First-principles data

orthorhombic Sn2CuNiPd4 (Pmmm) by DFT-HSE06 => mean density of states in a window of roughly ±0.4 eV centred on EF 0.302 states/eV per atom
rhombohedral H6SeSBr2 (R3m) by HSE06+D3 => Voigt–Reuss–Hill shear modulus 6.85 GPa, E_VRH 17.34 GPa, elastic constant C11 32.66 GPa, elastic constant C12 12.00 GPa, elastic constant C13 10.61 GPa, elastic constant C33 9.14 GPa
tetragonal Cu2Ca6N4SO (I4/mmm) by DFT-r2SCAN => V/N 16.3 Å³/atom
tetragonal Ir8Cr (I4/mmm) by DFT-r2SCAN => lattice parameter along the a axis 8.120 Å, lattice parameter c 3.816 Å, theoretical density 20.98 g/cm³, mean nearest-neighbour (NN) spacing 2.654 Å, avg. distance from Ir to its 12 NNs 2.709 Å
Ag3Cu2Al3 (P3m1), (11-20) surface, 4.3 Å film by DFT-PBEsol => work function 4.46 eV
K2SBr5Cl (I4mm) by WC => formation energy from the elements -0.96 eV per atom
rhombohedral Al8InSr5 (R-3m) by DFT-r2SCAN => mean density of states in a window of roughly ±0.4 eV centred on EF 0.423 states/eV per atom
orthorhombic Au4V (Fmmm), neutral Au monovacancy (next to 12 Au), periodic cell with 30 atoms by r²SCAN+D3(BJ)-ATM => mean density of states in a window of roughly ±0.4 eV centred on EF 0.476 states/eV per atom, net spin magnetisation per cell 0.059 μ_B, highest spin magnetic moment among all atomic sites 2.119 μ_B
tetragonal Ba2As(100) surface (I4/mmm), d_slab = 9.8 Å by optB88-vdW (remark: doubtful: it includes the strain energy of another functional's geometry) => γ_surf 0.37 J/m2
monoclinic Fe2Ca2Ge2N(010) surface (C2/m), d_slab = 5.9 Å by WC => work function 3.44 eV
BaPt3 (R-3m) by HSE12s => mean density of states in a window of roughly ±0.2 eV centred on EF 0.437 states/eV per atom
cubic Fe13Si3 (Pm-3m), neutral Fe monovacancy (site 2 of 4), periodic cell with 32 atoms by DFT-PBEsol => mean density of states in a window of roughly ±0.4 eV centred on EF 0.986 states/eV per atom, degree of spin polarisation around EF 4.08 %, net spin magnetisation per cell 46.45 μ_B, highest spin magnetic moment among all atomic sites 2.389 μ_B
orthorhombic YK3B2O6 (Pnnm) by DD-RSH-CAM => calculated widest gap in the density of states around EF 7.349 eV, calculated energy separation between the highest filled and lowest empty states 7.349 eV
trigonal Al3GaN2As2 (P3m1), neutral As-on-Ga antisite, periodic cell with 32 atoms by DFT-r2SCAN (remark: doubtful: the result may have an error that comes from the set-up or the analysis) => mean outward NN displacement Δr around the defect 0.186 Å
AgInGa2 (P4/mmm), Au substituting for Ag, 1 in 8 by r²SCAN+SOC => energy of substitution -0.44 eV
tetragonal Cu3Pt2 (P42/m) by MEAM (force field) => elastic constant C44 65.34 GPa, isotropic Poisson ratio (VRH) 0.373, speed of sound (longitudinal, polycrystalline) 4.041 km/s, isotropic aggregate VS 1.819 km/s, elastic-constant Debye temperature TD 258.3 K
hexagonal Ni5Cr(10-10) surface (P-62m), d_slab = 14.7 Å by DFT-HSE06 => net spin moment 1.23 Bohr magnetons per atom
hexagonal AuAgK2Te2(11-20) surface (P-6m2), d_slab = 7.0 Å by DFT-HSE06 => CBM depth below vacuum 2.74 eV
orthorhombic NaHF2 (Pnnm) by DFT-r2SCAN => lattice parameter along the a axis 4.690 Å, lattice parameter b 5.465 Å
LaNiO3 (R-3c), Hf substituting for Ni, 12.5% Hf by DFT-HSE06 => mean density of states in a window of roughly ±0.4 eV centred on EF 0.135 states/eV per atom
Bi2Sb2Se3Te3, neutral Sb-on-Te antisite (6-fold site) in a sheet, 20-atom cell by DFT-r2SCAN => E_vac − E_VBM 5.35 eV
trigonal PbScIO6 (P312) by DFT-PBEsol => elastic constant C13 55.64 GPa, elastic constant C33 96.75 GPa, elastic constant C44 37.79 GPa, isotropic Poisson ratio (VRH) 0.322, speed of sound (longitudinal, polycrystalline) 4.859 km/s, isotropic aggregate VS 2.488 km/s
tetragonal Ir3Ti2Ca(101) surface (P4/mmm), d_slab = 8.7 Å by DFT-HSE06 => work function 3.52 eV
trigonal NbSc2Ba3O9 (P-3m1), neutral H interstitial, periodic cell with 30 atoms by DFT-HSE06 => mean density of states in a window of roughly ±0.4 eV centred on EF 0.338 states/eV per atom
rhombohedral AuSb (R-3m), Sn incorporated on the Sb sublattice, sublattice concentration 1/14 by DFT-PBEsol => energy of substitution -0.20 eV
rhabdophane-type LaPO4, neutral O interstitial, supercell size: 36 atoms, reference: pure elements by DFT-HSE06 => E_form 2.00 eV
monoclinic WCr3B4 (Pc) by DFT-r2SCAN => formation energy from the elements -0.37 eV per atom
hexagonal CrMo2VN4(11-20) surface (P-6m2), d_slab = 4.1 Å by DFT-PBEsol => work function 4.15 eV
monoclinic CrTa2Se6 (C2/m), two-dimensional crystal, 2 ML by rVV10 => mean nearest-neighbour (NN) spacing 2.555 Å, thickness t measured between outermost atomic centres 9.600 Å, mean layer spacing 6.372 Å
hexagonal Sn2InLa6(10-10) surface (P-62m), d_slab = 22.6 Å by DFT-HSE06 (remark: doubtful: it includes the strain energy of another functional's geometry) => γ_surf 0.85 J/m2
hexagonal CuPt3Y2 (P63/mmc), La incorporated on the Y sublattice, sublattice concentration 1/12 by DFT-r2SCAN => energy of substitution 0.39 eV
tetragonal Zn2Ag4Ca(101) surface (I4/mmm), d_slab = 12.5 Å by BLYP => work function 3.94 eV